{"compound": "HgSnCl6", "space_group": "R-3", "method": "r2SCAN meta-GGA", "harmonic average of the effective mass of holes over crystal directions [m_e]": 1.628}
{"compound": "MgSnN₂ (magnesium tin nitride)", "space_group": "I4₁/amd", "method": "SG4", "remark": "doubtful", "harmonic average of the effective mass of holes over crystal directions [m_e]": 0.870}
{"compound": "Al₂BNP₂", "space_group": "Cm", "method": "optPBE-vdW", "harmonic average of the effective mass of holes over crystal directions [m_e]": 0.418}
{"compound": "K₂Li₂TiSe₄ (potassium lithium titanium selenide)", "space_group": "C2/m", "method": "r²SCAN+D3(BJ)-ATM", "remark": "doubtful", "harmonic average of the effective mass of holes over crystal directions [m_e]": 0.461}
{"compound": "Ca₃PBrI₂", "space_group": "Pm", "method": "DFT (PBEsol)", "remark": "doubtful: it relaxed to a cell whose proportions differ from the given one's by over 8%", "harmonic average of the effective mass of holes over crystal directions [m_e]": 1.199}
{"compound": "Na₃TaSe₂S₂", "space_group": "Fmm2", "method": "DFT (PBEsol)", "remark": "doubtful", "harmonic average of the effective mass of holes over crystal directions [m_e]": 6.319}
{"compound": "LaYLuF₃Br₆", "space_group": "Cm", "method": "optPBE-vdW", "remark": "doubtful", "harmonic average of the effective mass of holes over crystal directions [m_e]": 2.058}
{"compound": "CuAu-ordered CuInS₂", "observed": "CuInS2 (roquesite, I-42d): hole mass = 1.3 m_e (Hall effect)", "method": "rSCAN", "harmonic average of the effective mass of holes over crystal directions [m_e]": 0.215}
{"compound": "Lu₂B₂O₄SeS", "space_group": "Cm", "method": "DFT (PBEsol)", "remark": "doubtful", "harmonic average of the effective mass of holes over crystal directions [m_e]": 0.686}
{"compound": "KLiPdO₂ (potassium lithium palladium oxide)", "space_group": "C2/m", "method": "DFT (PBEsol)", "remark": "doubtful", "harmonic average of the effective mass of holes over crystal directions [m_e]": 2.268}
{"compound": "CaBeSi", "space_group": "F-43m", "method": "r2SCAN meta-GGA", "harmonic average of the effective mass of holes over crystal directions [m_e]": 0.475}
{"compound": "Ca₃NF₃", "space_group": "Pm3̄m", "method": "TASK", "harmonic average of the effective mass of holes over crystal directions [m_e]": 0.749}
{"compound": "Ge4S7O", "space_group": "P1", "method": "r²SCAN+rVV10", "harmonic average of the effective mass of holes over crystal directions [m_e]": 0.727, "mixing enthalpy with respect to P41212 GeO₂ and P41212 GeS₂ [meV/atom]": 31.48}
{"compound": "Ba2SCl2", "space_group": "P-3m1", "method": "optB88-vdW", "remark": "doubtful", "harmonic average of the effective mass of holes over crystal directions [m_e]": 2.952}
{"compound": "CsAuCdSe2", "space_group": "Cmme", "method": "r2SCAN meta-GGA", "remark": "doubtful", "harmonic average of the effective mass of holes over crystal directions [m_e]": 0.814}
{"compound": "ordered NaMgSb₀.₅As₀.₅", "space_group": "P4/nmm", "system": "2 + 2 superlattice", "method": "r2SCAN meta-GGA", "harmonic average of the effective mass of holes over crystal directions [m_e]": 0.471}